Calculated properties

Crystal; System; Method; Largest C-Cr-P angle [degrees]
gaseous Cr(CO)4(PH3)⁻; doublet, anion of: tetracarbonyl(phosphine)chromium; ωB97X-D3(BJ); 176